First-principles data

1. TiCoNiBe$_{3}$ [#187]: r²SCAN formation energy -0.31 eV per atom
2. YBC [#12]: r2SCAN+rVV10 ρ$_{calc}$ 4.37 g/cc, cohesive energy per atom 6.71 eV per atom, DOS at the Fermi level 0.222 per eV per atom